C10H12P2O8S2 (#2) was studied in HISS, where its theoretical Eg equals 4.52 eV.